r²SCAN+rVV10 gives Cl2 adsorbed on fluorinated rutile SnO2(110), with 4.7 terminal F and 4.7 bridging F per nm² (coverage 0.78 per nm², intact) (remark: the gap nearly closes, so it's sensitive to the cell and method) a closest nonbonded contact between adsorbate Cl and surface Sn of 3.90 angstrom and a maximum change in Cl–Cl bond length upon adsorption of 0.009 angstrom.